DFT-LDA predicts that ZnSe [P63/mmc] has an energy difference ΔE with respect to the zincblende phase of 282.9 meV per atom.
DFT (PBE) gives BP [Fm-3m] (remark: doubtful: it includes the strain energy of another functional's geometry) an energy difference ΔE with respect to the zincblende phase of 1093 meV per atom.